Computed values

Task: estimate the DFT (PBEsol) result for Rb2CdF2I2 (I4/mmm) (-1.5% biaxial strain in the (001) plane, other dimensions held).
Answer: strain energy 2.754 meV per atom and average in-plane stress (tensile positive) -1.097 GPa

Task: estimate the DFT (r2SCAN) result for Li2AlGaI8 (C2) (+1.5% strain along the [001] axis, no transverse cell relaxation).
Answer: strain energy 0.256 meV per atom and uniaxial stress σ (positive in tension) 0.128 GPa

Task: estimate the DFT (PBEsol) result for HgCd4SeTe4 (R3m) (+1.5% biaxial strain in the (0001) plane).
Answer: strain energy 3.370 meV per atom and average in-plane stress (tensile positive) 1.080 GPa

Task: estimate the DFT (r2SCAN) result for Si (C2/m) (-1% uniaxial strain along [100]).
Answer: strain energy 0.842 meV per atom and uniaxial stress σ (positive in tension) -1.283 GPa

Task: estimate the PET-OMAD-S+D3(BJ) (machine-learned potential) result for InPS3Se (P1) (under uniaxial strain of -1.5% in the [001] direction).
Answer: strain energy 0.676 meV per atom and uniaxial stress σ (positive in tension) -0.621 GPa

Q: What does DFT (r2SCAN) give for AgPS (Pnma) (ε_biax = +2.4% in the (001) plane, all other strains zero)?
A: The strain energy is 9.244 meV per atom and the average in-plane stress (tensile positive) is 2.776 GPa.

Q: What does r2SCAN+rVV10 give for AuC2N3 (Cmcm) (+1.2% isotropic strain within the (001) plane)?
A: The strain energy is 0.483 meV per atom and the average in-plane stress (tensile positive) is 0.464 GPa.

Task: estimate the r2SCAN+rVV10 result for Hf3PtS3Se5 (P3m1) (ε_biax = +2% in the (0001) plane, all other strains zero).
Answer: strain energy 9.881 meV per atom and average in-plane stress (tensile positive) 3.280 GPa

Task: estimate the CHGNet 0.3.0 (machine-learned potential) result for Mn2CoIn (F-43m) (ε_biax = -1.5% in the (111) plane, all other strains zero) (remark: not the ground state).
Answer: strain energy 5.075 meV per atom and average in-plane stress (tensile positive) -3.695 GPa

Task: estimate the DFT (PBEsol) result for Ga3Al2P2Sb3 (R3m) (+0.5% isotropic strain within the (0001) plane).
Answer: strain energy 0.547 meV per atom and average in-plane stress (tensile positive) 0.694 GPa

Task: estimate the MACE-MPA-0+D3(BJ) (machine-learned potential) result for PH4Br (P4/nmm) (+4.5% shear strain between [100] and [001]).
Answer: strain energy 1.583 meV per atom and tangential stress 0.836 GPa

Q: What does HSEsol give for Al4NAs3 (Amm2) (+3% isotropic strain within the (010) plane)?
A: The strain energy is 17.82 meV per atom and the average in-plane stress (tensile positive) is 4.898 GPa.

Q: What does PET-OMAD-S (machine-learned potential) give for C15 TaCr2 (under uniaxial strain of +1% in the [111] direction)?
A: The strain energy is 0.416 meV per atom and the uniaxial stress σ (positive in tension) is 0.962 GPa.

Q: What does DFT (r2SCAN) give for Li3NbO4 (I4/mmm) (-0.75% isotropic strain within the (110) plane)?
A: The strain energy is 0.791 meV per atom and the average in-plane stress (tensile positive) is -1.901 GPa.

Task: estimate the DFT (PBEsol) result for θ-MnN (I4/mmm) (under uniaxial strain of +3% in the [110] direction) (remark: doubtful).
Answer: strain energy 7.714 meV per atom

Task: estimate the DFT (PBEsol) result for Al2GeTe (I-42d) (+0.75% shear strain between [100] and [001]).
Answer: strain energy 0.170 meV per atom and tangential stress 0.273 GPa

Task: estimate the Stillinger-Weber (force field) result for Zn2STe (P3m1) (-2.4% isotropic strain within the (11-20) plane).
Answer: strain energy 12.95 meV per atom and average in-plane stress (tensile positive) -3.575 GPa

Q: What does DFT (r2SCAN) give for PbCd2ZnSe4 (Pm) (ε_biax = +2.4% in the (001) plane, all other strains zero)?
A: The strain energy is 7.883 meV per atom and the average in-plane stress (tensile positive) is 1.772 GPa.

Task: estimate the DFT (PBEsol) result for CdHg5S4Te2 (P3m1) (+2% uniaxial strain along [11-20]).
Answer: strain energy 1.464 meV per atom and uniaxial stress σ (positive in tension) 0.821 GPa

Q: What does optB88-vdW give for half-Heusler ZrRhBi (-2% isotropic strain within the (001) plane)?
A: The strain energy is 11.67 meV per atom and the average in-plane stress (tensile positive) is -4.253 GPa.

Task: estimate the rVV10 result for epsilon-InSe (P-6m2) (under uniaxial strain of +1% in the [11-20] direction).
Answer: strain energy 0.464 meV per atom and uniaxial stress σ (positive in tension) 0.484 GPa

Task: estimate the MACE-MPA-0 (machine-learned potential) result for V3Al (P4/mmm) (-0.8% biaxial strain in the (100) plane).
Answer: strain energy 0.959 meV per atom and average in-plane stress (tensile positive) -1.400 GPa

Task: estimate the PET-OMAD-S (machine-learned potential) result for NaSr2LaSe4 (P2/m) (-0.5% isotropic strain within the (001) plane).
Answer: strain energy 0.260 meV per atom and average in-plane stress (tensile positive) -0.297 GPa

Q: What does DFT (r2SCAN) give for cubic Ca2Sn (+2% strain along the [001] axis, no transverse cell relaxation)?
A: The strain energy is 2.933 meV per atom and the uniaxial stress σ (positive in tension) is 1.351 GPa.